According to PBEsol, Y4Al3GaO12 (space group P-1) has a calculated E_g of 5.52 eV.
According to AM05, TeTi2 (space group P63/mmc, hexagonal) (in the Pt2Te lattice) has a density of states within about 0.2 eV of the Fermi energy of 1.444 states/eV per atom, a spin polarization near E_F of -2.32 % and a maximum local spin moment of 0.462 μ_B.
According to LDA, Ti3SeS5 (space group P31m) (remark: doubtful: it includes the strain energy of another functional's geometry) has a mixing energy relative to TiSe2 and TiS2 in the P-3m1 structure of 0.276 meV atom⁻¹.
At the N12-SX level, AsMgTl (space group P4/nmm, tetragonal) shows a calculated E_g of 0.23 eV.